{"compound": "CuZnO3H3Cl", "space_group": "P2_1/m", "system": "(10-1) surface, terminated by Zn over Cl, from the bulk band edges", "method": "r2SCAN+rVV10", "E_vac − E_VBM [eV]": 6.23}
{"compound": "stannite ZnCu2GeSe4", "system": "H interstitial defect", "method": "r2SCAN with HSE06 band edges", "(0/+1) level relative to the valence band maximum [eV]": 0.80, "(0/+1) level's depth below the conduction band minimum [eV]": 0.01}
{"compound": "Zn0.743Pb0.257Te", "space_group": "F-43m", "system": "random solid solution", "method": "r2SCAN+rVV10", "remark": "The cell didn't keep the structure that is given, since its atoms moved up to 1.6 Å from their sites and it was strained by 7%, so its values are those of a distorted form", "alloy mixing energy E_mix [meV atom⁻¹]": 20.9, "ΔH_mix/[x(1 − x)] [eV per shared site]": 0.219, "theoretical density [g/cc]": 6.24, "relative volume deviation from Vegard's law [%]": -5.0}
{"compound": "ordered GaAs0.75P0.25", "space_group": "P-43m", "system": "(100) surface, terminated by half a plane of As over 2 Ga", "method": "r²SCAN", "change in distance of the outermost As atoms from the slab midplane on relaxation [Å]": 0.06}
{"compound": "BaGeSi3O9", "space_group": "P-6c2", "system": "substitutional P impurity at the Si site, in the growth that favours it most", "method": "r2SCAN with HSE06 band edges", "defect formation energy at the valence band maximum (q = +1) [eV]": -2.37, "defect formation energy at the valence band maximum (q = -1) [eV]": 7.66}
{"compound": "Ni6YSi4", "space_group": "P-6m2", "system": "(20-21) surface, terminated by NiSi over Ni", "method": "r²SCAN", "electron work function [eV]": 4.52}
{"compound": "ordered Mg0.5Zn0.5Se0.5S0.5", "space_group": "R3m", "system": "neutral Mg vacancy, Mg-rich", "method": "r²SCAN", "change in net magnetic moment [μ_B]": 0.0}
{"compound": "C17H17ClN2O3", "space_group": "P-1", "system": "N vacancy, site 2i at 0.46 0.76 0.42", "method": "r2SCAN+rVV10 with HSE06 band edges", "no. of unpaired electrons for defect charge +1": 0.00, "no. of unpaired electrons for defect charge 0": 1, "no. of unpaired electrons for defect charge -1": 0.00}
{"compound": "Zn4P6N12S", "space_group": "I-43m", "system": "interstitial S", "method": "r2SCAN with HSE06 band edges", "no. of unpaired electrons for defect charge +2": 2, "no. of unpaired electrons for defect charge +1": 1, "no. of unpaired electrons for defect charge 0": 0.00, "no. of unpaired electrons for defect charge -1": 1, "no. of unpaired electrons for defect charge -2": 0.00}
{"compound": "MgHf2O5", "space_group": "Cmcm", "system": "interstitial H", "method": "HSE", "(-1/+1) level relative to the valence band maximum [eV]": 4.34, "(-1/+1) level's depth below the conduction band minimum [eV]": 2.11}
{"compound": "Al2O3", "space_group": "Pna21", "system": "Al vacancy, site 4a at 0.18 0.35 0.2", "method": "r2SCAN with HSE06 band edges", "no. of unpaired electrons for defect charge +2": 1, "no. of unpaired electrons for defect charge +1": 0.00, "no. of unpaired electrons for defect charge -2": 1, "no. of unpaired electrons for defect charge -3": 0.00}
{"compound": "InAsS3", "space_group": "Cmc2_1", "system": "substitutional Se impurity at the As site", "method": "r2SCAN+rVV10 with HSE06 band edges", "remark": "further charges may be stable", "(-1/+1) level relative to the valence band maximum [eV]": 0.66, "(-1/+1) level's depth below the conduction band minimum [eV]": 0.83}
{"compound": "GaGeCl", "space_group": "Cmcm", "method": "r2SCAN+rVV10", "dNN(Ga–Cl) [Å]": 2.40, "minimum Ge–Ge interatomic distance [Å]": 2.42}
{"compound": "WCaBa2O6", "space_group": "I4/m", "system": "Ca-on-W antisite", "method": "HSE", "(-2/-1) level relative to the valence band maximum [eV]": 1.57, "(-2/-1) level's depth below the conduction band minimum [eV]": 2.75, "(-4/-2) level relative to the valence band maximum [eV]": 2.33, "(-4/-2) level's depth below the conduction band minimum [eV]": 1.99}
{"compound": "C13H11ClCuN3", "space_group": "Cmc2_1", "system": "substitutional Se impurity at the Cl site", "method": "HSE", "remark": "further charges may be stable", "(-1/0) level relative to the valence band maximum [eV]": 1.72, "(-1/0) level's depth below the conduction band minimum [eV]": 0.76}
{"compound": "In2CuPS2", "space_group": "I-4m2", "system": "S vacancy", "method": "r2SCAN with HSE06 band edges", "remark": "further charges may be stable", "no. of unpaired electrons for defect charge -1": 1}